* triclinic In2Ga2AsSb3 (P1, no. 1), point defect Ti_Ga (next to 4 Sb), on 1 of 8 sublattice sites: SevenNet-l3i5 (machine-learned potential) substitutional energy 0.46 eV
* rhombohedral BaSrF2I2 (R-3m, no. 166): PBEsol computed maximum gap around the Fermi energy 2.141 eV, computed occupied-unoccupied gap 2.141 eV
* Al8Te4SeS3, ultrathin sheet: LDA directionally averaged hole effective mass (harmonic mean) 0.217 m₀
* rhombohedral YScGa2O6 (R3, no. 146): MACE-MPA-0 (machine-learned potential) S-wave velocity of the polycrystalline material 3.554 km/s, θD^el 522.5 K
* orthorhombic Y2AlSi2 (Immm, no. 71), point defect Ga_Si, 6.25% Ga-doped: PBE electronic density of states near the Fermi level (within about 0.4 eV) 0.467 states/eV per atom
* Al2GaBNP3 (Amm2): PBEsol ΔEf -0.47 eV per atom
* trigonal Ga2InN3 (P3m1, no. 156), point defect N_i (q = 0), 24-atom host supercell: PBE+D3 cell spin magnetic moment 1.042 μB, highest spin moment of any atom 0.194 μB
* tetragonal GaSb (P4/mmm, no. 123), (110) surface plane, thickness t = 11.6 Å: PBE electronic density of states near the Fermi level (within about 0.2 eV) 0.456 states/eV per atom
* orthorhombic Cu2ZnSnS2Se2 (Fmm2, no. 42), point defect Va_S (q = 0), 32-atom host supercell: PBEsol average displacement of first-nearest-neighbor atoms away from the defect site 0.322 angstrom, max. displacement of host atoms 0.626 angstrom
* rhombohedral GeSiC2 (R3m, no. 160), (11-20) surface plane, hydrogen-terminated film, 7.9 Å thick: BLYP+D3 CBM depth below vacuum 2.11 eV
* monoclinic SrPbBr2I2 (C2/m, no. 12), ultrathin sheet, 1-layer: HSE06@PBE ionization potential (IP) 7.14 eV
* monoclinic HfSnS4 (P2/m, no. 10), ultrathin sheet, 1-layer: rev-vdW-DF2 ionization potential (IP) 6.71 eV
* tetragonal Nb4CoSi (P4/mcc, no. 124): PBEsol cell volume per atom 15.6 Å³/atom
* CuPt-ordered InGaSb2: PBE ΔEf -0.12 eV per atom
* TiWSi4 (F222), (110) surface, 8.1 Å film: MACE-MPA-0 (machine-learned potential) surface energy per unit area 2.39 J/m²
* B1 AgCl, (001) surface plane, thickness t = 8.4 Å: PBEsol computed smallest valence-to-conduction band gap at the same k-point 2.402 eV; vs observed: bulk AgCl (Fm-3m): smallest direct gap 5.15 eV (single crystal, direct transition at zone centre)
* hexagonal Hf5Si3N (P6_3/mcm, no. 193), vanadium substitutional on Hf (8-fold site), on 1 of 20 sublattice sites: MACE-MPA-0 (machine-learned potential) substitutional energy 0.44 eV
* rhombohedral InBP2 (R3m, no. 160), point defect Va_In (q = 0), 28-atom cell, chemical potentials of the pure elements: r2SCAN+D3(BJ) (remark: doubtful: it includes the strain energy of another functional's geometry) E_form 0.31 eV
* TaW2MoN4 (P3m1), (11-20) surface, 4.3 Å film: r²SCAN workfunction 3.97 eV
* tetragonal ZnHf2N3I (P4/mmm, no. 123): PW91 cell volume per atom 15.3 Å³/atom
* trigonal WMoS4 (P-3m1, no. 164), point defect Re_Mo, on 1 of 8 sublattice sites: optB88-vdW (remark: doubtful) cell spin magnetic moment 0.427 μB, highest spin moment of any atom 0.136 μB
* NbN (I41md): PBEsol unit cell dimension a 2.885 angstrom, c lattice constant 10.24 angstrom, calculated density 8.333 g/cm^3, average nearest-neighbor distance 2.205 angstrom, shortest interatomic contact 2.205 angstrom; vs observed: NbN (phase not stated): density 8 g/cm³
* Ag2In5, (001) thin film, film thickness ~7 Å, {210}-oriented with respect to the parent cubic axes, Sn in place of the outermost In: PBEsol workfunction 4.05 eV
* rhombohedral GeSb2S2Te2 (R3m, no. 160): r2SCAN+rVV10 cell volume per atom 26.9 Å³/atom
* tetragonal AlTaO4 (I4_1md, no. 109), (110) surface plane, thickness t = 9.2 Å: HSE06@PBE CBM depth below vacuum 4.23 eV
* tetragonal YSc2N3 (P4/mmm, no. 123), point defect Se_N (next to 6 Sc), 8.33% Se-doped: r2SCAN+rVV10 computed occupied-unoccupied gap 0.000 eV
* NbWMo2Se8 (Pmm2), As substituting for Se (site 1 of 4), 1 in 16: r2SCAN+D3(BJ) substitutional energy 1.70 eV
* orthorhombic SnGeSi (Ima2, no. 46), (100) surface plane, hydrogen-terminated film, 8.2 Å thick: PBEsol nucleus-to-nucleus film thickness excluding hydrogen atoms 6.440 angstrom, minimum pair distance r_min (H atoms omitted) 2.347 angstrom
* trigonal Ga3PAs2 (P3m1, no. 156), point defect Va_As (q = 0) (site 2 of 2), 24-atom host supercell: SCAN (remark: doubtful: the moment doesn't fit the electron count, so bands are partly filled on this k-mesh) cell spin magnetic moment 0.556 μB, highest spin moment of any atom 0.047 μB
* GaAl4P4As (R3m), (11-20) surface, 7.8 Å film: AM05 ionization potential (IP) 5.36 eV
* GaS (R-3m), sheet, 2 layers: HSE06@PBE CBM depth below vacuum 3.59 eV
* zeta′-Au5Sn: PBEsol (remark: doubtful) electronic density of states near the Fermi level (within about 0.4 eV) 0.257 states/eV per atom